DFT results

Task: estimate the DFT-HSE06 result for MoCrSb4 (Cm) (+2.4% biaxial strain in the (001) plane, other dimensions held).
Answer: calculated bandgap 0.00 eV

Task: estimate the DFT-HSE06 result for CsOsBr6 (R-3m) (at 1 GPa).
Answer: calculated bandgap 1.08 eV

Task: estimate the PBEsol+D3(BJ) result for antifluorite Mg2Ge (Fm-3m).
Answer: median optical excitation energy 2.841 eV

Task: estimate the BEEF-vdW result for Pb7S3SeTe3 (R3m, no. 160) (remark: doubtful: it includes the strain energy of another functional's geometry).
Answer: enthalpy of formation -0.51 eV per atom

Q: What does vdW-DF2 give for Cr2ZrS4 (C2/m, no. 12) (ferromagnetic (010) sheets with alternating magnetization)?
A: The near-Fermi-level density of states (DOS, window half-width ≈ 0.4 eV) is 0.649 states/eV per atom and the maximum site-projected spin moment is 2.918 μ_B.

Q: What does DFT-PBEsol give for ZnSiO3 (R32, no. 155) (-1% biaxial strain parallel to (0001))?
A: The low-frequency dielectric constant is 15.9.

Q: What does GW (G0W0@r²SCAN) give for C14H4S12 (P2_1, no. 4) (ε_[100] = -0.8%, uniaxial)?
A: The calculated bandgap is 2.98 eV.

Q: What does DFT-r2SCAN give for ordered Ge0.25Si0.75 (P-4m2, no. 115) (in the SnSi3 lattice)?
A: The Hill-averaged shear modulus GH is 57.59 GPa, the VRH-averaged elastic modulus E is 124.9 GPa, the elastic stiffness constant C11 is 133.4 GPa, the elastic stiffness constant C12 is 0.48 GPa and the elastic stiffness constant C13 is 17.18 GPa.

Task: estimate the DFT-PBEsol result for CrMn2AuN (P4/mmm).
Answer: total magnetic moment per atom 1.49 μB per atom

Q: What does DFT-r2SCAN give for ordered Ba0.8Ca0.2O (I4/m, no. 87)?
A: The calculated bandgap is 2.57 eV.

Q: What does DFT-r2SCAN give for YbGa2Al2 (I4/mmm, no. 139) (remark: doubtful: two programs disagree under PBEsol)?
A: The near-Fermi-level density of states (DOS, window half-width ≈ 0.2 eV) is 0.267 states/eV per atom.

Q: What does CHGNet 0.3.0 (machine-learned potential) give for Co9ZnGa2 (P4/mmm) (-4.5% biaxial strain in the (001) plane)?
A: The E_strained − E_unstrained is 23.20 meV/atom and the average of the two in-plane principal stresses (tension taken as positive) is -8.937 GPa.

Task: estimate the DFT-r2SCAN result for BaAg2MnSe4 (I222, no. 23).
Answer: total magnetic moment per atom 0.42 μB per atom

Task: estimate the DFT-PBEsol result for ScLiAlSn (Pmmm).
Answer: minimum optical phonon frequency ω_min at the Γ point (imaginary modes negative) 138.4 cm⁻¹

Q: What does DFT-r2SCAN give for Au5Cu3 (I4mm, no. 107)?
A: The bulk modulus K is 154 GPa.

Task: estimate the PET-OMat-S (machine-learned potential) result for Pb3Sn3S2Se4 (P-3m1, no. 164).
Answer: volume 27.9 Å³ per atom

Q: What does DFT-r2SCAN give for Co8Mn3AlGa4 (Pm-3m, no. 221)?
A: The near-Fermi-level density of states (DOS, window half-width ≈ 0.4 eV) is 0.766 states/eV per atom, the spin polarization near the Fermi level is 6.01 % and the maximum site-projected spin moment is 3.095 μ_B.

Q: What does HSEsol+SOC give for Nb2Mn (I4/mmm, no. 139)?
A: The volume is 15.2 Å³ per atom.

Q: What does HSEsol give for Co5Cu2 (Immm, no. 71)?
A: The calculated bandgap is 0.00 eV.

Task: estimate the OFR2 result for TiNi4Au (F-43m) (at 7.5 GPa).
Answer: volume 11.7 Å³ per atom

Task: estimate the DFT-PBEsol result for wolframite-type NiMoO4 (P2/c, no. 13) (pressurized to 20 GPa).
Answer: total magnetic moment per atom 0.32 μB per atom

Q: What does DFT-r2SCAN give for Ce2ZnNiN (P4/mmm, no. 123)?
A: The volume is 18.3 Å³ per atom.

Task: estimate the DFT-r2SCAN result for Y3C (R-3m, no. 166) (pressurized to 1.5 GPa).
Answer: dilatation ΔV/V -2.569 %

Task: estimate the DFT-HSE06 result for PdNb2O6 (C2/m, no. 12).
Answer: ρ 5.677 g/cc, nearest-neighbor distance averaged over all atoms 1.861 Å, a-axis lattice constant 9.869 Å, lattice parameter b 3.821 Å, cell parameter along the c axis 6.534 Å and ∠(a, c) of the conventional cell 112.9 degrees